1. C3O2 (Cmce): r2SCAN+D3(BJ) volume 14.3 Å3/atom